Simulation summary

Formula	Symmetry	Theory	Result
Zn$_{2}$In$_{2}$RhVO$_{9}$	Cmcm, #63	DFT-r2SCAN	total magnetic moment per atom 0.00 Bohr magnetons per atom
Cu$_{5}$Zn$_{4}$Al	P-3m1, #164	DFT-r2SCAN	mass density 7.82 g/cc; formation energy with respect to competing phases 37 meV per atom; cohesive energy (E$_{coh}$) 3.02 eV per atom; DOS(E$_{F}$) 0.22 per eV per atom
CaMg$_{2}$Pd	Cmcm, #63	DFT-r2SCAN	atomic volume 23.1 Å^3/atom
Ba$_{4}$P$_{6}$N$_{12}$S	I-43m, #217	r²SCAN+rVV10	bulk modulus B$_{0}$ 159 GPa